crystal & space group & functional & result \\
\hline
Sr$_2$Au$_7$Zn & No. 115 & r²SCAN & average partial charge on strontium by Bader partitioning 1.48 e; average partial charge on gold by Bader partitioning -0.49 e; average partial charge on zinc by Bader partitioning 0.49 e \\
La$_3$AsTe$_2$ & No. 12 & r2SCAN+rVV10 & mean atomic volume 32.3 A^3/atom \\
Sc$_2$RuGa & No. 123 & r²SCAN & N_3d(E$_F$) of Sc in states/(eV·Sc atom) 0.40; N_4d(E$_F$) of Ru in states/(eV·Ru atom) 0.20; N_4s(E$_F$) of Ga in states/(eV·Ga atom) 0.019; N_4p(E$_F$) of Ga in states/(eV·Ga atom) 0.31 \\
KZnSb & No. 194 & HSE & computed direct band gap 1.42 eV; computed E$_g$ (with SOC) 1.20 eV; computed spin-orbit-corrected direct band-gap energy 1.20 eV \\
Sr$_6$MgAl & No. 139 & r²SCAN & Sr–Al nearest-neighbor distance 3.52 angstrom; Sr–Mg nearest-neighbor distance 3.52 angstrom; minimum Sr–Sr interatomic distance 3.95 angstrom \\
ZnPtSbO$_6$ & No. 163 & r²SCAN & total magnetic moment per atom 0.11 μB per atom \\
Ba$_2$Ca$_2$OSe$_2$F$_2$ & No. 139 & r²SCAN & computed band-gap energy 3.61 eV \\
RbBaBr3 & Pnma & r2SCAN+rVV10 & main component V$_{zz}$ of the EFG tensor at Rb -3.11 ×10²¹ V/m²; Rb-site field-gradient asymmetry parameter 0.71; unsigned quadrupole coupling constant (QCC) of Rb 10.0 MHz; frequency of the uppermost Rb NQR line 5.41 MHz; main component V$_{zz}$ of the EFG tensor at Ba -2.70 ×10²¹ V/m²; Ba-site field-gradient asymmetry parameter 0.13 \\